Computed values

When tetragonal ordered Ta0.2Nb0.8W (P4/mmm) is calculated with r2SCAN meta-GGA, the elastic constant C33 is 377.1 GPa, the elastic constant C44 is 57.73 GPa, the Poisson's ratio (Hill average) is 0.370, the longitudinal speed of sound in a polycrystal is 4.837 km/s, the transverse speed of sound in a polycrystal is 2.199 km/s and the elastic Debye temperature is 288.1 K. We ran DFT (PBEsol) on monoclinic AuCaGeNaS4 (C2) (-4.5% biaxial (010) strain at constant perpendicular cell length) and found that its hole mass (harmonic mean over directions) is 0.782 m_e and its mean in-plane stress, positive in tension is -5.533 GPa. When monoclinic ordered BaGeAs0.5P1.5 (C2) (-1.6% [001] uniaxial strain) is calculated with r2SCAN meta-GGA, the volume is 26 Å³/atom. When rhombohedral GaN2Sb (R-3m) is calculated with r2SCAN meta-GGA, the density of states within about 0.2 eV of the Fermi level is 0.120 states/eV per atom. We ran LAK on tetragonal Ag2AsGaSe4 (I-4) and found that its median energy of the optical transitions is 3.540 eV. When tetragonal ordered TiIn0.5Al0.5 (P4/mmm) ((100) biaxial strain, ε = +0.8%) is calculated with r2SCAN+SOC, the density of states within about 0.2 eV of the Fermi level is 0.745 states/eV per atom, the mean Fermi velocity is 3.395 10⁵ m/s, the energy relative to the unstrained cell is 1.688 meV/atom and the mean in-plane stress, positive in tension is 1.856 GPa. We ran r2SCAN meta-GGA on hexagonal Al3Hf3NiPt2 (P-62m) (+0.8% [0001] uniaxial strain) and found that its mean transverse strain is -0.320 %. When orthorhombic As5B2In3 (Imm2) is calculated with MS0 (remark: doubtful: the gap is so narrow that the bands may be inverted), the hole mass (harmonic mean over directions) is 0.054 m_e. When Sr5Ag (P4/mmm) (+2% biaxial strain in the (100) plane) is calculated with HISS, the calculated band gap is 0.0 eV. We ran DFT (PBEsol) on trigonal C2Ga2Mn3Nb (P3m1) (ferromagnetic) and found that its lattice constant a is 2.948 Å, its lattice constant c is 12.36 Å, its density is 7.519 g/cm³ and its mean distance to the nearest neighbour is 2.140 Å. We ran SOGGA11 on hexagonal BaSn2 (P6/mmm) (remark: doubtful) and found that its mean Fermi velocity is 5.303 10⁵ m/s. We ran DFT (PBEsol) on trigonal Cu5In4Pt (P3m1) and found that its density is 9.570 g/cm³, its mean distance to the nearest neighbour is 2.660 Å, its lattice constant a is 2.952 Å, its lattice constant c is 22.35 Å and its mean distance from the In site to its 12 nearest neighbours is 3.046 Å. We ran r2SCAN meta-GGA on cubic GeMn (P213) ((111) biaxial strain, ε = +1%) (remark: doubtful) and found that its energy relative to the unstrained cell is 1.597 meV/atom and its mean in-plane stress, positive in tension is 1.705 GPa. We ran r2SCAN meta-GGA on Nb2Sn (P63/mmc) and found that its calculated band gap is 0.0 eV. We ran DFT-LDA on hexagonal Co7Mn (P-6m2) (remark: doubtful) and found that its volume is 10 Å³/atom. We ran HSE06 hybrid DFT on monoclinic ordered In0.125Ga0.125Al0.75P (Cm) and found that its mean distance from the P site to its 4 nearest neighbours is 2.392 Å. When orthorhombic ordered Cd0.5Hg0.5Se0.25Te0.75 (Amm2) is calculated with BLYP, the calculated band gap is 0.0 eV. We ran DFT (PBEsol) on NiVO4 (Imma) (+2.4% biaxial strain in the (001) plane, other dimensions held) (remark: doubtful) and found that its energy relative to the unstrained cell is 17.43 meV/atom and its mean in-plane stress, positive in tension is 12.27 GPa. We ran PET-OMat-S (machine-learned potential) on tetragonal AlNi4Si3Y2 (P-4m2) (remark: without LO-TO splitting) and found that its highest zone-center phonon frequency is 358 cm-1. We ran AM05 on rhombohedral AgCs3K2Sb2 (R-3m) and found that its mean electron effective mass is 0.17 m_e. When hexagonal CsPZn (P-6m2) (-0.8% [1-100] uniaxial strain) is calculated with r2SCAN meta-GGA, the volume is 28 Å³/atom. When orthorhombic B2BaIn2O7 (Cmcm) is calculated with r2SCAN-L (remark: doubtful: it includes the strain energy of another functional's geometry), the formation energy is -2.3 eV/atom. When hexagonal PSc (P63/mmc) is calculated with DFT (PBEsol), the lowest optical phonon at the zone centre (negative if imaginary) is 171.9 cm⁻¹. When tetragonal AsCuSe4 (I41md) is calculated with PET-OMAD-S (machine-learned potential) (remark: without LO-TO splitting), the highest zone-center phonon frequency is 234 cm-1. We ran r2SCAN meta-GGA on tetragonal ordered NaZn0.5Cd0.5As (P-4m2) and found that its formation energy is -0.5 eV/atom. When La2AsBi (P4/mmm) (on the lattice of Y2AsBi) is calculated with DFT (PBEsol), the bulk modulus is 114 GPa. We ran HSE06 hybrid DFT on trigonal GaGe2ScTe5 (P3m1) and found that its calculated band gap is 0.0 eV. We ran DFT (PBEsol) on trigonal Mg2S4Si (P-3m1) and found that its bulk modulus is 56 GPa. When Pu4As3P (Pm-3m) (+1.5% biaxial strain in the (001) plane) is calculated with optB86b-vdW+SOC, the net magnetic moment is 2.3 μB/atom. When rhombohedral N7Nb2Ti3V2 (R3m) is calculated with r2SCAN meta-GGA, the lattice constant a is 2.998 Å, the lattice constant c is 51.92 Å, the density is 6.526 g/cm³, the mean distance to the nearest neighbour is 2.108 Å, the shortest distance from Nb to its first shell of neighbours is 2.194 Å and the longest distance from Nb to its first shell of neighbours is 2.212 Å. When NaLiZnTe2 (I-4m2) is calculated with EV93, the mean electron effective mass is 0.17 m_e. We ran r2SCAN meta-GGA on LiAgPb2Te2F2 (P-4m2) and found that its formation energy is -1.3 eV/atom.